Calculations on CHNH₂ adsorbed on the W (110) facet with rev-vdW-DF2 yield a closest C(ads)–W(surf) contact of 2.13 angstrom, a closest H(ads)–W(surf) contact of 2.13 angstrom, a closest N(ads)–W(surf) contact of 2.22 angstrom, a C-H bond length of the adsorbed species of 1.15 angstrom, a C-N bond length of the adsorbed species of 1.47 angstrom and a longest N-H bond length in the adsorbate of 1.03 angstrom.